First-principles data

r2SCAN-D4/SMD//B3LYP-D4 with no outer waters run on aqueous binding of C3H2O4²⁻ to [Sn(H2O)5]²⁺ yielding [Sn(C3H2O4)(H2O)2] + 3 H2O, ligand, in any protonation state: malonate (remark: the same calculation in ωB97M-V/SMD missed its lab check; the method's mean absolute error on like measurements is 8.8 log units) finished: log₁₀ K_bind (25 °C) = 20.0
LC-ωPBE-D3(BJ)/SMD//B3LYP-D4 with no outer waters run on aqueous equilibrium [Al(H2O)6]³⁺ + C2H4O7P2⁴⁻ ⇌ [Al(C2H5O7P2)(OH)(H2O)3]⁻ + 2 H2O, ligand, in any protonation state: 1-hydroxyethane-1,1-diphosphonate (remark: the same calculation in ωB97M-V/SMD missed its lab check; the method's mean absolute error on like measurements is 8.8 log units) finished: log₁₀ K_bind (25 °C) = 50.7